Simulation summary

Formula & Case & Functional & Remark & Result \\
\hline
CCO/Rh(100) & - & optB88-vdW//rev-vdW-DF2 & the same calculation in rev-vdW-DF2 missed its lab check & formation energy (against CH4(g), H2O(g) and H2(g)) 2.35 eV \\
HCO adsorbed on I-precovered Mo(110) with 5.3 I atoms per nm² & 1.12 nm² cell & optB88-vdW//rev-vdW-DF2 & the same calculation in rev-vdW-DF2 missed its lab check on clean surfaces & formation energy (against CH4(g), H2O(g) and H2(g)) 0.88 eV; change in adsorption energy from the clean surface (positive if weaker) 0.73 eV \\
SiCl2OH adsorbed on the Si-terminated Mo5Si3(110) surface & - & RPBE//rev-vdW-DF2 & the same calculation in rev-vdW-DF2 missed its lab check & formation energy (against H2O(g), SiH4(g), HCl(g) and H2(g)) -2.50 eV \\
interstitial H near the interface of SiO2 on the polar faces of Al0.25Ga0.75N & 1.5 Å into the amorphous SiO2 from interface 1, the metal face, (0001), of Al0.25Ga0.75N against SiO2, bonded to 1 N at charge +1, bonded to 1 Al at charge -1, Fermi level at the VBM of Al0.25Ga0.75N, against H2 molecules & r2SCAN & one site in one model; the H stays a proton, with its electrons on the stack's own atoms; not checked against measurements & formation energy (charge 0) 1.55 eV \\
CH3NC(CH2)NCH3 on Al/Cu-terminated θ-CuAl2(101) & - & rev-vdW-DF2 & this method missed its lab check & formation energy (against CH4(g), NH3(g) and H2(g)) 3.63 eV \\
La on Si's site near the interface of amorphous La2O3 on amorphous SiO2 & 0.6 Å into the amorphous SiO2 from interface 1, at a site bonded to 4 O, Fermi level at the VBM of amorphous La2O3, against double hcp La and Si & HSE06 & one site in one model; a hybrid's energy for a metal is a doubtful reference; not checked against measurements & formation energy (charge -1) 2.43 eV \\
Ge monovacancy near the interface between SiO2 and Ge(001) & 0.8 Å into the Ge from interface 1, at a site bonded to 2 Ge + 2 O, Fermi level at the VBM of Ge, against Ge & r2SCAN & one site in one model; the defect moves or rebonds away from this site; not converged with the cell's size; not checked against measurements & formation energy (charge -3) 2.95 eV \\
interstitial H near the interface of HfO2/SiO2 on Si(001) (model 2) & 0.6 Å into the Si from interface 4, the lower (001) face of Si against SiO2, bonded to 1 O at charge +1, bonded to 1 Hf + 1 Si at charge -1, Fermi level at the VBM of Si, against H2 molecules & HISS & one site in one model; not checked against measurements & formation energy (charge 0) 1.62 eV \\
C2 on the Al-precovered (15.6 atoms nm⁻²), Al/Ir-terminated IrAl(110) surface & 1.02 nm² cell & r²SCAN+rVV10//rev-vdW-DF2 & the same calculation in rev-vdW-DF2 missed its lab check on clean surfaces; the surface itself rearranges & formation energy (against CH4(g) and H2(g)) 4.40 eV; change in adsorption energy from the clean surface (positive if weaker) 0.70 eV \\
AlHCp adsorbed on Al/Ru-terminated RuAl(110) & - & RPBE//rev-vdW-DF2 & the same calculation in rev-vdW-DF2 missed its lab check; an adsorbate's ring lies on the surface, and has nearly left its metal; some starts fell apart, so it may be short-lived & formation energy (against Al(s), CH4(g) and H2(g)) 5.06 eV \\
N(CH3)2 on the Al-precovered (15.8 atoms nm⁻²), Al/Rh-terminated RhAl(110) surface & 1.01 nm² cell & RPBE//rev-vdW-DF2 & the same calculation in rev-vdW-DF2 missed its lab check on clean surfaces; the surface itself rearranges & formation energy (against CH4(g), NH3(g) and H2(g)) 1.71 eV; change in adsorption energy from the clean surface (positive if weaker) -0.85 eV \\
interstitial hydrogen near the GeO2/Ge(001) heterointerface & 7.7 Å into the Ge from interface 2, bonded to 2 Ge at charge +1, bonded to 1 Ge at charge -1, Fermi level at the VBM of Ge, against H2 molecules & r2SCAN & one site in one model; not checked against measurements & formation energy (charge +1) 1.36 eV; formation energy (charge 0) 1.59 eV \\
Si monovacancy near the interface between SiO2 and Si(111) & 1.5 Å into the Si from interface 2, at a site bonded to 4 Si, Fermi level at the VBM of Si, against Si & r2SCAN & one site in one model; a nearby site is lower; a lower state of another sort isn't counted; not checked against measurements & formation energy (charge -2) 5.47 eV \\
TiO(CH3CH(CH3)O)3 adsorbed on N/Ti-terminated TiN(100) & - & rev-vdW-DF2 & this method missed its lab check & formation energy (against Ti(s), CH4(g), H2O(g) and H2(g)) -1.75 eV \\
gallium vacancy near the heterointerface of pseudomorphic Al0.5Ga0.5N grown on GaN(0001) & 6.2 Å into the GaN from interface 1, the Ga face, (0001), of GaN against Al0.5Ga0.5N, at a site bonded to 4 N, Fermi level at the VBM of GaN, against α-Ga & HSE06 & one site in one model; a broken-symmetry spin state; a hybrid's energy for a metal is a doubtful reference; not checked against measurements & formation energy (charge +1) 7.14 eV \\
Ta adatom on Cl-precovered, Si-terminated TaSi2(10-12) (5.2 Cl/nm²) & 1.53 nm² cell & r²SCAN+rVV10//rev-vdW-DF2 & the same calculation in rev-vdW-DF2 missed its lab check on clean surfaces; the surface itself rearranges & formation energy (against Ta(s)) 1.65 eV; change in adsorption energy from the clean surface (positive if weaker) 0.78 eV \\
Zr(cyclo[CCHCHCHCH])(N(CH3)2)3 adsorbed on Al-terminated D023-ZrAl3(110) & - & r²SCAN+rVV10//rev-vdW-DF2 & the same calculation in rev-vdW-DF2 missed its lab check & formation energy (against Zr(s), CH4(g), NH3(g) and H2(g)) 8.43 eV \\
AlH3Cl on the Al/Cu-terminated η2-CuAl(001) surface, with a the longest and b the shortest cell axis & - & r²SCAN+rVV10//rev-vdW-DF2 & the same calculation in rev-vdW-DF2 missed its lab check & formation energy (against Al(s), HCl(g) and H2(g)) -3.00 eV \\
SiHI2 adsorbed on Ru/Si-terminated CsCl-type RuSi(110) precovered with 2.1 tmm per nm² & 0.97 nm² cell, tmm: trimethylenemethane & RPBE//rev-vdW-DF2 & the same calculation in rev-vdW-DF2 missed its lab check on clean surfaces & formation energy (against HI(g), SiH4(g) and H2(g)) -1.97 eV; change in adsorption energy from the clean surface (positive if weaker) 0.18 eV \\
H* on Al-terminated Al3Ti(110) pre-covered with 17.1 Al nm⁻² & 1.4 nm² cell & rev-vdW-DF2 & this method missed its lab check on clean surfaces & formation energy (against H2(g)) 0.05 eV; change in adsorption energy from the clean surface (positive if weaker) 0.20 eV \\
atomic hydrogen on the silicon-terminated (112) face of tetragonal WSi2 precovered with chlorine at 4.8 atoms/nm² & 1.24 nm² cell & r²SCAN+rVV10//rev-vdW-DF2 & the same calculation in rev-vdW-DF2 missed its lab check on clean surfaces & formation energy (against H2(g)) -0.34 eV; change in adsorption energy from the clean surface (positive if weaker) 0.35 eV \\
Hf(NH2)F3/HfN(100) with mixed Hf/N termination & - & r²SCAN+rVV10//rev-vdW-DF2 & the same calculation in rev-vdW-DF2 missed its lab check & formation energy (against Hf(s), HF(g), NH3(g) and H2(g)) -9.71 eV \\
adsorbed cyclic CCCCCHCH on the Ti5Si3(0001) surface exposing both Si and Ti & - & r²SCAN+rVV10//rev-vdW-DF2 & the same calculation in rev-vdW-DF2 missed its lab check; run without spin, with rev-vdW-DF2's change with spin added; the program warned about an electronic state & formation energy (against CH4(g) and H2(g)) 8.01 eV \\
C2H5 adsorbed on the (111) surface of iridium precovered with 1.9 hfac per nm² & 1.61 nm² cell, hfac: hexafluoroacetylacetonate & RPBE//rev-vdW-DF2 & the same calculation in rev-vdW-DF2 missed its lab check on clean surfaces & formation energy (against CH4(g) and H2(g)) 1.92 eV \\
Ni(CH3C(CH2)CH3)Cl adsorbed on Al-terminated NiAl(100) & - & RPBE//rev-vdW-DF2 & the same calculation in rev-vdW-DF2 missed its lab check; a bond is so stretched that an adsorbate may be little more than its pieces & formation energy (against Ni(s), CH4(g), HCl(g) and H2(g)) 1.36 eV \\
SiHBr2 adsorbate on a Mo/Si-terminated (110) slab of tetragonal MoSi2 & - & r²SCAN+rVV10//rev-vdW-DF2 & the same calculation in rev-vdW-DF2 missed its lab check; some starts fell apart, so it may be short-lived & formation energy (against HBr(g), SiH4(g) and H2(g)) -3.44 eV \\
As-on-Al substitution close to the Al2O3/In0.5Ga0.5As(001) interface, In0.5Ga0.5As cation-terminated & 5.8 Å into the amorphous Al2O3 from interface 1, the upper cation-terminated (001) face of In0.5Ga0.5As against Al2O3, at a site bonded to 5 O, Fermi level at the VBM of In0.5Ga0.5As, against grey As and fcc Al & HSE06 & one site in one model; a hybrid's energy for a metal is a doubtful reference; not checked against measurements & formation energy (charge +2) 5.83 eV; formation energy (charge +1) 6.60 eV \\
an O vacancy in amorphous Sn-Zn oxide (Sn:Zn = 2:1) & mean over 3 sites with 3 Sn around the O site, Fermi level at the conduction band minimum, against ½O2 & HSE06 & a learned potential made the glass; not checked against measurements & formation energy (charge +2) 2.78 eV \\
interstitial F in a-InGaZnO4 at a reduced density of 4.75 g/cm³ & at a site where it rests at charge -1 as a fluoride ion, with F bonded to Zn at 1.96 Å, Zn at 2.29 Å, Fermi level at the conduction band minimum, against ½F2 & r2SCAN & a learned potential made the glass; not checked against measurements; one site in one model & formation energy (charge -1) -3.47 eV \\
oxygen vacancy near the interface between Al2O3 and As-terminated GaAs(001) & 5.9 Å into the amorphous Al2O3 from interface 1, the upper As-terminated (001) face of GaAs against Al2O3, at a site bonded to 3 Al, Fermi level at the VBM of GaAs, against O2 molecules & HISS & one site in one model; includes a wider rearrangement of the stack; not converged with the cell's size; a lower structure may be missing; not checked against measurements & formation energy (charge +2) 7.83 eV \\
Mo adatom on F-precovered, Si-terminated Mo3Si(110) (5.9 F/nm²) & 1.35 nm² cell & r²SCAN+rVV10//rev-vdW-DF2 & the same calculation in rev-vdW-DF2 missed its lab check on clean surfaces & formation energy (against Mo(s)) 1.31 eV; change in adsorption energy from the clean surface (positive if weaker) 0.05 eV \\
near-interface Al_Hf in an a-HfO2/a-Al2O3 stack & 1.6 Å into the amorphous HfO2 from interface 2, at a site bonded to 7 O, Fermi level at the VBM of amorphous HfO2, against fcc Al and hcp Hf & r2SCAN & one site in one model; includes a wider rearrangement of the stack; not converged with the cell's size; not checked against measurements & formation energy (charge -1) 3.67 eV \\